Calculations on the neutral point defect V_Br in Tl2PdBr4 (space group P4/mmm, tetragonal) (supercell of 28 atoms) with DSH yield a calculated energy gap between occupied and unoccupied states of 2.780 eV, a total spin magnetic moment of the cell of 1 μ_B and a max. atomic spin moment ms of 0.764 μ_B.
With GGA-PBEsol, we obtain for the point defect Ga_Pb (next to 1 S and 5 Te) in Pb6STe5 (space group P-1, triclinic) (1 out of 12) a calculated energy gap between occupied and unoccupied states of 0.000 eV.
With GAM, we obtain for the point defect P_Se (site 4 of 4) in Pb5Sn2Se7 (space group C2/m, monoclinic) (1 out of 14) a calculated energy gap between occupied and unoccupied states of 0.000 eV.
Calculations on SnGe6Si (space group P3m1) with GGA-PBEsol yield a calculated energy gap between occupied and unoccupied states of 0.000 eV.
Calculations on MgCd4Zn3O8 (space group P3m1) with BEEF-vdW yield a calculated energy gap between occupied and unoccupied states of 0.025 eV.
Calculations on wurtzstannite Cu2HgGeS4 with optB88-vdW yield a calculated energy gap between occupied and unoccupied states of 0.095 eV.
With GGA-PBEsol, we obtain for the point defect Se_Ga in orthorhombic LaGaO3 (1 out of 8) a calculated energy gap between occupied and unoccupied states of 0.427 eV.
Calculations on the point defect Bi_In in orthorhombic InS (12.5% Bi substitution) with mTASK yield a calculated energy gap between occupied and unoccupied states of 0.000 eV.